Computed values

triclinic Fe13Si2 [P-1], (032) facet by r²SCAN → surface energy 2.37 J/m²
orthorhombic SrGaH5 [Pnma] by r²SCAN → E_f -0.30 eV per atom
rhombohedral Sb10Se3 [R-3m] by r²SCAN+D4 → average volume per atom 29.7 Å³/atom
monoclinic Ba2LaTaO6 [C2/m] by r²SCAN with the gap of HSE06, with independent particles → maximum refractive index over all polarization directions at a wavelength of 633 nm 2.06
PrAgAs2 [Pnma] by r²SCAN → mass density 7.43 g cm⁻³, signed distance to the hull of all other phases (positive above) -14 meV/atom, DOS at the Fermi level 0.12 per eV per atom
La3AlTe6 [Cmc21] by strained cells' levels (r²SCAN, without spin-orbit coupling) → CBM deformation potential E_def 2.0 eV
hexagonal Rh6Sn3B2Bi2 [P-62m], (10-10) facet by r²SCAN → electron work function 4.44 eV
Hf3SnO8 [P-1] by HSE06, on the structure from r²SCAN → optical dielectric constant ε∞ calculated with HSE06 4.23
monoclinic MgV8O20 [Pm] by HSE → calculated VBM–CBM gap 0.16 eV
orthorhombic Mg3Se2S [Cmc21] by HSE → net spin moment 0.00 μB/atom
monoclinic Rb4P2Se9 [C2/c] by r²SCAN+rVV10 → average volume per atom 32.0 Å³/atom
ThCr2Si2-type ScCo2Si2, (104) facet, spin-restricted by r²SCAN → surface energy 2.09 J/m²